formula	symmetry	case	theory	lattice thermal conductivity κ$_{L}$ [W/m-K]	lattice thermal conductivity without isotope scattering [W/m-K]	lattice thermal conductivity including grain-boundary scattering (100 nm grains) [W/m-K]	phonon thermal diffusivity [mm²/s]	ρc_v [MJ/(m³ K)]	heat-capacity-weighted anharmonic linewidth-to-frequency ratio in percent
SrAl$_{2}$Te$_{4}$	P4/nbm	at 300 K	r2SCAN+rVV10	2.1	2.1	1.5	1.8	1.18	1.2